Computed values

PBEsol ΔSCF on r2SCAN+rVV10 geometries run on bare Co(0001), surface Co atom (bonded to 9 Co, and to 2 C of the adsorbate; 0.1 Å above the adsorbate-free surface's top heavy atom; one of 2 alike) beside reacted thiophene (rearranged), coverage 1.19 per nm² (remark: its lab check passed, but had no case like this; its calibration, in a metal, may not carry over; other products may be lower; about the mean of a spin-split line) finished: Co 2p3/2 core-level binding energy (CLBE, Fermi-level reference, aligned to one measured peak) = 778.32 eV
r2SCAN on HSE06 geometries run on α-aluminum(III) oxide, oxygen-site carbon (C_O), charge +1, spin 1/2, about C1 symmetry, nucleus: Al with 6 O at 1.83 to 1.97 Å, 2.92 Å from the atom with the most spin (remark: this charge is never the stable one; the isotropic part lacks core polarization) finished: ²⁷Al Fermi contact coupling A_iso = 16.4 MHz, ²⁷Al anisotropic hyperfine constant b (A∥ = a + 2b) = 1.57 MHz
PBE0-D3(BJ) run on the gas-phase reaction Mo(C6H6)2 → Mo(C6H6) + C6H6 (remark: not checked against measurements) finished: ΔHr(T = 298 K) = 339.5 kJ/mol, entropy change on reaction at a temperature of 298 K and a pressure of 1 bar = 176 J/(mol K)
RPBE ΔSCF on r2SCAN+rVV10 geometries run on bare C54-TiSi2(001), surface Ti atom (bonded to 8 Si, and to Cl of the adsorbate; level with the adsorbate-free surface's top heavy atom) beside intact adsorbed HCl, coverage 0.64 per nm² (remark: its lab check passed, but had no case like this; the thin slab distorts; the surface is metastable, as it has a lower form; its calibration, in a metal, may not carry over; at best metastable, as a reacted form is lower) finished: Ti 2p3/2 core-level binding energy (CLBE, Fermi-level reference, aligned to one measured peak) = 453.88 eV
r2SCAN + Boltzmann transport with a constant relaxation time run on Cu2 Ge2 Y1 (space group #139), r2SCAN structure (remark: this method missed its lab check on Hall coefficients for a constant mean free path) finished: ordinary low-field Hall coefficient RH for B ∥ a at 295 K (negative for electrons) = 1.08 ×10⁻¹⁰ m³/C, low-field ordinary Hall coeff. (295 K, B ∥ c, n-type negative) = 0.076 ×10⁻¹⁰ m³/C, direction-averaged initial slope dρ_H/dB of the ordinary Hall resistivity at 295 K (negative if electron-like) = 0.746 ×10⁻¹⁰ m³/C
HSE06-D3(BJ)//r2SCAN+rVV10 run on β-Si3N4(0001) with 6.0 NH2 and 6.0 NH per nm², reaction N-H* + Ti(OiPr)4 → N-Ti(OiPr)3* + iPrOH (first ligand exchange), 1.50 nm² cell (remark: not checked against measurements) finished: adsorption energy before reaction, E(adsorbed) − E(separated) = -1.08 eV, reaction energy from separated reactants to separated products = -0.16 eV, E_rxn at the most stable site found (separated products vs. separated reactants) = -0.28 eV, E(adsorbed products) − E(separated reactants), before desorption = -0.57 eV, energy needed to release the adsorbed product into the gas phase = 0.41 eV
r2SCAN+rVV10 run on bare Ru(0001), tricarbonyl(trimethylenemethane)ruthenium adsorbed on a full inhibitor layer of hexanethiol (bound by HexSH → C6H13S* + ½ H2; 5.7 per nm²), less one molecule per cell,, 1.57 nm² cell finished: interatomic distance of the closest molecule–inhibitor hydrogen–hydrogen pair = 2.26 Å, height of the precursor Ru atom above the topmost heavy atom of the undisturbed layer = 1.6 Å, net Bader charge on the adsorbed molecule = -0.01 e
scalar-relativistic CCSD(T) run on isolated system of one neutral silver atom and one neutral cadmium atom, lowest electronic state found, relative to the separate atoms (remark: not checked against measurements; less sure, as one determinant describes the pair poorly) finished: V(r = 1.3 Å) = 73.88 eV
one-shot HSE06 on r2SCAN+rVV10 orbitals and geometries run on free-standing (001) slab of tetragonal (P42/nmc) Hf₀.₅Zr₀.₅O₂ with 6 cation layers, indexed on a 3.6 × 3.6 × 5.2 Å cell, Hf and Zr in alternate planes, with 4 H2O taken up on each face per 26 Å² cell (remark: not checked against measurements; the film left that phase as it relaxed, and what it became depends on the search) finished: slab energy in excess of the bulk crystal and free H₂O at 0 K, divided by the total area of both surfaces = -0.855 J/m^2, ΔE vs. bulk m-phase (P21/c) and free H₂O at 0 K = -102.4 meV per cation
r2SCAN run on amorphous InGaZnO₄ generated with a cooling rate of 3 K/ps, Ga atom (bonded to 4 O; to 5 O without the defect; 2.10 Å from the defect) at an O vacancy (charge 0; the missing O was bonded to 2 Ga and 1 Zn; nearest metals Ga at 1.4 Å, Zn at 1.4 Å, Ga at 2.1 Å, Zn at 3.5 Å and Zn at 3.6 Å) (remark: not checked against measurements; a learned potential made the glass; with the core hole its sign may differ) finished: Ga 1s binding energy shift without final-state effects, relative to the Ga average in the defect-free film = 0.13 eV, initial-state ΔBE(Ga 1s) vs. the same atom without the defect = 0.19 eV
PBE0-D3(BJ)//ωB97X-D3(BJ) run on reaction RuF(OH)(g) + e⁻ → RuF⁺(g) + OH(g) + 2e⁻ (remark: not checked against measurements) finished: 0 K thermochemical threshold energy = 12.28 eV
rev-vdW-DF2//r2SCAN+rVV10 run on clean Cu(111), inhibitor layer of (dimethylamino)trimethylsilane (bound by SiMe3(NMe2) → SiC5H14N* + ½ H2), 1.48 nm² cell (remark: r2SCAN+rVV10 missed its lab check on layers' densities and losses; the full layer is unfavourable at 200 °C and 100 Pa; the full layer's count is a toss-up; this layer may not form) finished: stepwise reaction energy per added molecule for a coverage increase from 2 to 2.7 molecules/nm² = 0.39 eV, stepwise reaction energy per added molecule for a coverage increase from 2.7 to 3.4 molecules/nm² = 1.80 eV